{"compound": "amorphous HfO₂ surface bearing 6.7 OH groups per nm²", "system": "full inhibitor layer of methanethiol (bound by MeSH + OH* → CH3S* + H2O), 1.19 nm² cell, 3.3 molecules per nm²", "method": "ωB97M-V//r2SCAN+rVV10", "remark": "r2SCAN+rVV10 missed its lab check on layers' densities and losses; one patch of a glass that a learned potential made", "mean reaction energy per molecule [eV]": 0.10, "reaction energy of putting back the most weakly held molecule [eV]": 0.31}
{"compound": "the gas-phase dissociation TaCl4(NC4H8) → TaCl4 + NC4H8", "system": "ligand: pyrrolidino", "method": "r2SCAN-D4//ωB97X-D3(BJ)", "remark": "not checked against measurements", "bond dissociation energy at 0 K [eV]": 3.23}